Computed values

In₅Ag₈Ni (space group No. 6), neutral nickel-on-silver antisite (site 7 of 8), supercell of 28 atoms | r2SCAN meta-GGA | N(E) within ~0.4 eV of EF: 0.373 states/eV per atom
MoWTa₂ (space group No. 123), (110) surface, 4.5 Å thin film | r2SCAN meta-GGA | vacuum work function: 4.6 eV
AlFe₃V₂ (space group No. 123), (110) surface, 8.0 Å thin film | r2SCAN meta-GGA (remark: doubtful) | magnetic moment: 0.5 μ_B/atom
Zn₂Au₂Ti (space group No. 63) | DFT-LDA | N(E) within ~0.4 eV of EF: 0.460 states/eV per atom